tetragonal ThFe₂Ge₂ [I4/mmm]
functional: r²SCAN
ΔH_f: -0.42 eV per atom

CrNiPt6 [P4/mmm]
functional: r²SCAN
net magnetic moment μ: 0.00 μ_B/atom

monoclinic CsLuNiSe₃ [P2₁/m]
functional: r2SCAN+rVV10
magnitude of e²qQ/h at the Lu site: 488 MHz
maximum lutetium nuclear quadrupole resonance (NQR) frequency: 104 MHz
nickel electric field gradient (V_zz): -4.65 ×10²¹ V/m²
EFG asymmetry parameter η at the Ni site: 0.91
magnitude of e²qQ/h at the Ni site: 18.2 MHz
maximum nickel nuclear quadrupole resonance (NQR) frequency: 10.3 MHz

C10H12O14Y2 [P-1]
functional: r2SCAN + SOC
r²SCAN energy gap with spin-orbit interaction: 4.13 eV

monoclinic K₃Tm₂YSe₆ [C2/m]
functional: HSE
remark: 4f levels left out
calculated energy band gap: 2.76 eV

monoclinic AuSb₄ [P2₁/c]
functional: r2SCAN+rVV10
ε_1 at 633 nm: 1.6
ε_2 at 633 nm: 26

monoclinic Ag₃SnP₇ [P2₁/m]
functional: r²SCAN
VB1–VB2 splitting: 0.02 eV

tetragonal Sc₂FeGa [P4/mmm]
functional: r²SCAN
n(Sc 3d) per atom summed over filled states: 1.9
normalized first moment of the occupied Sc 3d projected density of states about E_F: -1.55 eV
n(Fe 3d) per atom summed over filled states: 6.8
normalized first moment of the occupied Fe 3d projected density of states about E_F: -1.97 eV
n(Ga 4s) per atom summed over filled states: 1.3
normalized first moment of the occupied Ga 4s projected density of states about E_F: -6.37 eV

VRh5Pt6 [Immm]
functional: r²SCAN
net magnetization: 0.036 T
spin polarization at the Fermi level: -3 %

tetragonal SrPd₂F₁₁ [I4/mcm]
functional: r²SCAN
distance between the nearest palladium and fluorine atoms: 1.83 Å
distance between the nearest strontium and fluorine atoms: 2.51 Å

cubic YPd₄Au₃O₁₂ [Im3̄]
functional: r²SCAN
average Bader volume of Y: 12.4 Å³
average Bader volume of Pd: 11.7 Å³
average Bader volume of Au: 16.1 Å³
average Bader volume of O: 10.1 Å³

Y3Cu4As4O2 [I4/mmm]
functional: r²SCAN
distance between the nearest yttrium and oxygen atoms: 2.24 Å
distance between the nearest copper and arsenic atoms: 2.41 Å
distance between the nearest yttrium and arsenic atoms: 3.06 Å

monoclinic SrNi₂BiSb [P2₁/m]
functional: r²SCAN
distance between the nearest nickel and antimony atoms: 2.53 Å
distance between the nearest nickel and bismuth atoms: 2.68 Å
distance between the nearest strontium and nickel atoms: 3.21 Å

triclinic WRh₅Ir₄ [P1]
functional: r²SCAN
DOS at E_F with SOC: 0.96 per eV per atom
SOC-corrected cohesive energy: 6.07 eV per atom

monoclinic Au₂ZnGa₈ [C2/m]
functional: r²SCAN
spectral reflectance R(λ) at 450 nm: 73 %
spectral reflectance R(λ) at 550 nm: 74 %
spectral reflectance R(λ) at 633 nm: 73 %
spectral reflectance R(λ) at 650 nm: 73 %

lithiotantite (LiTa₃O₈)
functional: r²SCAN
average Bader volume of Li: 3.3 Å³
average Bader volume of Ta: 9.2 Å³
average Bader volume of O: 13.3 Å³